rhombohedral YOF in R-3m, As on O's site / DFT-r2SCAN / minimum As–O interatomic distance in charge state +7: 1.75 Å / displacement of As from the lattice site in charge state +7: 2.55 Å / minimum As–O interatomic distance in charge state +5: 1.79 Å / displacement of As from the lattice site in charge state +5: 2.49 Å / minimum As–O interatomic distance in charge state +3: 1.88 Å / displacement of As from the lattice site in charge state +3: 2.74 Å